{"compound": "GeSiCSn", "space_group": "Cm, no. 8", "method": "AM05", "V/N [Å^3/atom]": 18.0}
{"compound": "AgCu3Co2Sn2", "space_group": "R3m", "method": "MACE-MPA-0 (machine-learned potential)", "V/N [Å^3/atom]": 14.7}